Calculated properties

At the DFT (r2SCAN) level, ordered Be-for-Si substitution (1 per 16 Si sites) in Si (space group Fd-3m) (modeled as electrically neutral Si15Be in a F-43m cell) (remark: good to about 1 Å³) shows a volume change per Be atom (from the pure host) of -6.4 Å³.